DFT results

With r2SCAN meta-GGA, we obtain for orthorhombic ZrTaIr2 [Pmma] a volume per atom of 17.0 Å³ per atom.
Calculations on monoclinic CrTeSe4 [C2/m] with r²SCAN+rVV10 yield a volume per atom of 24.2 Å³ per atom.
With r²SCAN+U, we obtain for orthorhombic CdPuO4 [Cmmm] a volume per atom of 14.0 Å³ per atom.
With r2SCAN meta-GGA, we obtain for tetragonal BaRhZnIn2 [P4/mmm] a volume per atom of 26.2 Å³ per atom.
With r²SCAN+rVV10, we obtain for orthorhombic La3MnS6 [Cmc21] a volume per atom of 25.9 Å³ per atom.
Calculations on tetragonal NaAuGa3 [I4mm] with r2SCAN meta-GGA yield a volume per atom of 19.7 Å³ per atom.
Calculations on rhombohedral VMo7 [R-3m] with r2SCAN meta-GGA yield a volume per atom of 15.3 Å³ per atom.
With r2SCAN meta-GGA, we obtain for LaCoNi2 [R3m] a volume per atom of 17.6 Å³ per atom.
With r²SCAN+rVV10, we obtain for Rb7AuO2I2 [Imm2] a volume per atom of 38.9 Å³ per atom.
With r2SCAN meta-GGA, we obtain for tetragonal Mg2Pd3 [P4/mmm] a volume per atom of 15.5 Å³ per atom.
Calculations on NiSc6Br10 [P-1] with r²SCAN+rVV10 yield a volume per atom of 26.0 Å³ per atom.
Calculations on tetragonal ordered HfPdCuIn0.5Al0.5 [P-4m2] with r2SCAN meta-GGA yield a volume per atom of 16.2 Å³ per atom.
Calculations on Sr2Zn3Ga5 [P-4m2] with r2SCAN meta-GGA yield a volume per atom of 20.4 Å³ per atom.
With r²SCAN+rVV10, we obtain for monoclinic Y5TeSe5 [C2/m] a volume per atom of 26.6 Å³ per atom.
With r2SCAN meta-GGA, we obtain for Sc5MnCu4 [P4/mmm] a volume per atom of 17.4 Å³ per atom.
Calculations on tetragonal RuPdPt6 [P4/mmm] with r2SCAN meta-GGA yield a volume per atom of 15.1 Å³ per atom.